Computed values

A neutral Y vacancy (Vac_{Y}) in wakefieldite (yttrium orthovanadate) (Y-rich limit) was studied in r2SCAN, where its E_form equals 16.15 eV.
A neutral Pd vacancy in SrPd2P2 [I4/mmm] (Pd-rich) was studied in r2SCAN, where its E_form equals 0.80 eV.
A neutral S vacancy (V_{S}) in Nb5S8 [No. 149] (6l Wyckoff site, x = 0.33, y = 0.0, z = 0.56, sulfur-rich) was studied in r2SCAN+rVV10, where its E_form equals 3.21 eV.
Within r2SCAN+rVV10, a neutral O vacancy (V_{O}) in α-tin monoxide (O-rich limit) is found to have an E_form of 4.30 eV.
Within r2SCAN, a neutral Ti vacancy (V_{Ti}) in O8P2SrTi [No. 15] (Ti-rich limit) is found to have an E_form of 16.60 eV.
A neutral La vacancy (V_{La}) in tetragonal lanthanum oxychloride [No. 129] (La-rich limit) was studied in r2SCAN, where its E_form equals 13.28 eV.
Within r2SCAN+rVV10, a neutral In vacancy (V_{In}) in gamma-indium monoselenide (Wyckoff position 3a at (0, 0, 0.11), In-rich limit) is found to have an E_form of 2.47 eV.
Within r2SCAN, a neutral O vacancy (V_{O}) in BaNd2O4 [No. 62] (4c position, (x, y, z) = (0.38, 0.25, 0.52), oxygen-rich environment) is found to have an E_form of 6.68 eV.